Formula	Symmetry	Case	Functional	Remark	Result
TaNbV4	F-43m	-	SevenNet-0 (machine-learned potential)	-	ΔEf -0.09 eV per atom
ORuS	Pmn2₁	-	SevenNet-l3i5 (machine-learned potential)	-	bulk modulus 258 GPa
Au₄Li₁₂O₁₁S	Amm2	-	DFT (PBEsol)	-	ΔEf -1.35 eV per atom
MoO₆W	P4mm	+2.25% isotropic strain within the (001) plane	r2SCAN meta-GGA	doubtful	E(ε) − E(0) 18.98 meV per atom
MnNiPb₂Y₂	P-4m2	-	RPBE	-	volume per atom 24.2 Å³ per atom
C₂SiZr	P3m1	-	DFT (PBEsol)	-	hole effective mass (harmonic mean over directions) 1.150 mₑ
AlCdInO₄	R3m	-0.75% isotropic strain within the (0001) plane	LAK	-	theoretical smallest valence-to-conduction band gap at the same k-point 1.721 eV
BaHf₂O₆Sr	P4/mmm	+1% axial strain in the [001] direction	CHGNet 0.3.0+D3(BJ) (machine-learned potential)	-	volume per atom 14.4 Å³ per atom